compound & space group & theory & result \\
\hline
orthorhombic Sn₃TiO₈ & Immm & r2SCAN & RMS atomic displacement (Ti, a axis, 298 K) 0.056 Å; r.m.s. amplitude of vibration of titanium parallel to the b axis at 298 K 0.065 Å; Ti c-axis RMS displacement at 298 K 0.070 Å; RMS atomic displacement (Sn, a axis, 298 K) 0.049 Å; r.m.s. amplitude of vibration of tin parallel to the b axis at 298 K 0.059 Å; Sn c-axis RMS displacement at 298 K 0.059 Å \\
InAlCr2O6 & R3 & r2SCAN+U & O c-axis RMS displacement at 298 K 0.067 Å; u_rms,⊥c(O, 298 K) 0.063 Å \\
orthorhombic Be₂Zn₂K₂Si₃O₁₁ & Imma & r2SCAN & RMS atomic displacement (Be, a axis, 298 K) 0.073 Å; r.m.s. amplitude of vibration of beryllium parallel to the b axis at 298 K 0.084 Å; Be c-axis RMS displacement at 298 K 0.088 Å; RMS atomic displacement (Si, a axis, 298 K) 0.068 Å; r.m.s. amplitude of vibration of silicon parallel to the b axis at 298 K 0.065 Å; Si c-axis RMS displacement at 298 K 0.069 Å \\
tetragonal ScInAs₂O₈ & I-4m2 & r2SCAN & Sc c-axis RMS displacement at 298 K 0.064 Å; u_rms,⊥c(Sc, 298 K) 0.069 Å; In c-axis RMS displacement at 298 K 0.063 Å; u_rms,⊥c(In, 298 K) 0.067 Å; As c-axis RMS displacement at 298 K 0.052 Å; u_rms,⊥c(As, 298 K) 0.065 Å \\
rhombohedral YNaS₂ & R-3m & r2SCAN & Na c-axis RMS displacement at 298 K 0.121 Å; u_rms,⊥c(Na, 298 K) 0.135 Å; Y c-axis RMS displacement at 298 K 0.097 Å; u_rms,⊥c(Y, 298 K) 0.079 Å; S c-axis RMS displacement at 298 K 0.093 Å; u_rms,⊥c(S, 298 K) 0.088 Å \\
rhombohedral NiNaAsO₄ & R-3 & r2SCAN+U & Na c-axis RMS displacement at 298 K 0.098 Å; u_rms,⊥c(Na, 298 K) 0.272 Å; Ni c-axis RMS displacement at 298 K 0.104 Å; u_rms,⊥c(Ni, 298 K) 0.070 Å; As c-axis RMS displacement at 298 K 0.073 Å; u_rms,⊥c(As, 298 K) 0.077 Å \\
tetragonal In₂Ba₄Te₂Se₅ & P4/mbm & r2SCAN+rVV10 & Ba c-axis RMS displacement at 298 K 0.114 Å; u_rms,⊥c(Ba, 298 K) 0.115 Å; In c-axis RMS displacement at 298 K 0.095 Å; u_rms,⊥c(In, 298 K) 0.121 Å; Te c-axis RMS displacement at 298 K 0.117 Å; u_rms,⊥c(Te, 298 K) 0.123 Å \\
orthorhombic AlLaBaO₄ & P2₁2₁2₁ & r2SCAN & RMS atomic displacement (Al, a axis, 298 K) 0.065 Å; r.m.s. amplitude of vibration of aluminum parallel to the b axis at 298 K 0.070 Å; Al c-axis RMS displacement at 298 K 0.065 Å; RMS atomic displacement (O, a axis, 298 K) 0.094 Å; r.m.s. amplitude of vibration of oxygen parallel to the b axis at 298 K 0.098 Å; O c-axis RMS displacement at 298 K 0.096 Å \\
orthorhombic InY₂SbO₇ & Imma & r2SCAN & RMS atomic displacement (Sb, a axis, 298 K) 0.052 Å; r.m.s. amplitude of vibration of antimony parallel to the b axis at 298 K 0.048 Å; Sb c-axis RMS displacement at 298 K 0.051 Å; RMS atomic displacement (O, a axis, 298 K) 0.085 Å; r.m.s. amplitude of vibration of oxygen parallel to the b axis at 298 K 0.076 Å; O c-axis RMS displacement at 298 K 0.079 Å \\
tetragonal BiGaNi₂Zr₂ & I-42d & r2SCAN & Zr c-axis RMS displacement at 298 K 0.065 Å; u_rms,⊥c(Zr, 298 K) 0.066 Å; Ni c-axis RMS displacement at 298 K 0.070 Å; u_rms,⊥c(Ni, 298 K) 0.070 Å; Ga c-axis RMS displacement at 298 K 0.070 Å; u_rms,⊥c(Ga, 298 K) 0.076 Å \\
monoclinic Zn₂As₂O₇ & C2/c & r2SCAN & RMS atomic displacement (O, a axis, 298 K) 0.115 Å; r.m.s. amplitude of vibration of oxygen parallel to the b axis at 298 K 0.105 Å; O c-axis RMS displacement at 298 K 0.118 Å \\
tetragonal In₄GeS₃ & I4/mmm & r2SCAN & In c-axis RMS displacement at 298 K 0.106 Å; u_rms,⊥c(In, 298 K) 0.108 Å; Ge c-axis RMS displacement at 298 K 0.101 Å; u_rms,⊥c(Ge, 298 K) 0.100 Å; S c-axis RMS displacement at 298 K 0.109 Å; u_rms,⊥c(S, 298 K) 0.101 Å \\
TlTbSe2 & R-3m & r2SCAN+rVV10 & Tl c-axis RMS displacement at 298 K 0.148 Å; u_rms,⊥c(Tl, 298 K) 0.148 Å; Tb c-axis RMS displacement at 298 K 0.104 Å; u_rms,⊥c(Tb, 298 K) 0.088 Å; Se c-axis RMS displacement at 298 K 0.099 Å; u_rms,⊥c(Se, 298 K) 0.097 Å \\
triclinic K₂Mg(H₂P₂O₇)₂·2H₂O & P-1 & r2SCAN & RMS atomic displacement (K, a axis, 298 K) 0.171 Å; r.m.s. amplitude of vibration of potassium parallel to the b axis at 298 K 0.167 Å; K c-axis RMS displacement at 298 K 0.159 Å; RMS atomic displacement (Mg, a axis, 298 K) 0.109 Å; r.m.s. amplitude of vibration of magnesium parallel to the b axis at 298 K 0.110 Å; Mg c-axis RMS displacement at 298 K 0.105 Å \\
double perovskite FeCoLa₂O₆ & R-3 & r2SCAN+U & O c-axis RMS displacement at 298 K 0.093 Å; u_rms,⊥c(O, 298 K) 0.083 Å \\
tetragonal GaLaSrO₄ & I4mm & r2SCAN & O c-axis RMS displacement at 298 K 0.088 Å; u_rms,⊥c(O, 298 K) 0.095 Å \\